YNi2Cu3 in P6/mmm
functional: r²SCAN
heat of formation: -0.2 eV/atom

C8H8N2O4S2 in No. 2
functional: r²SCAN+rVV10
heat of formation: -0.3 eV/atom

Hf3Co6Al2 in No. 229
functional: r²SCAN
heat of formation: -0.4 eV/atom

β-brass (CuZn) in Pm-3m
functional: r²SCAN
heat of formation: -0.1 eV/atom
experiment: formation enthalpy = -23 kJ/mol

NbCoNiZn in No. 216
functional: r²SCAN
heat of formation: -0.2 eV/atom

Ac2TeSe2 in P-3m1
functional: r²SCAN+rVV10
heat of formation: -2.2 eV/atom

Y3PtGa3 in No. 12
functional: r²SCAN
heat of formation: -0.9 eV/atom

La3Pd2CuAl3 in No. 189
functional: r²SCAN
heat of formation: -0.7 eV/atom

Ca2LaCu2Al7 in No. 166
functional: r²SCAN
heat of formation: -0.4 eV/atom

La2AlRhO6 in Fm-3m
functional: r²SCAN
heat of formation: -2.9 eV/atom

Lu2CH2 in No. 164
functional: r²SCAN
heat of formation: -0.7 eV/atom

La2Fe2O3S2 in No. 139
functional: r²SCAN
heat of formation: -2.3 eV/atom

Ti5Ta2Nb in Fmm2
functional: r²SCAN
heat of formation: 0.1 eV/atom

FePSe in No. 14
functional: r²SCAN
heat of formation: -0.4 eV/atom

PdSe2 (palladium diselenide) in No. 58
functional: r²SCAN
heat of formation: -0.3 eV/atom

Sr2Ag2RuO6 in No. 12
functional: r²SCAN
heat of formation: -1.5 eV/atom

NiPt12In3 in No. 123
functional: r²SCAN
heat of formation: -0.3 eV/atom

K2Mg2AsP in No. 99
functional: r²SCAN+rVV10
heat of formation: -0.8 eV/atom

La2Mn2C3 in No. 12
functional: r²SCAN
heat of formation: -0.2 eV/atom

IrPt2Sb6 in No. 162
functional: r²SCAN
heat of formation: -0.4 eV/atom

LaGeI in P-3m1
functional: r²SCAN+rVV10
heat of formation: -1.3 eV/atom

C10H11NO4 in No. 2
functional: r²SCAN+rVV10
heat of formation: -0.2 eV/atom

Cu3Al4PaO12 in No. 204
functional: r²SCAN
heat of formation: -2.5 eV/atom

Rb2Ag2SrI6 in No. 12
functional: r²SCAN+rVV10
heat of formation: -1.2 eV/atom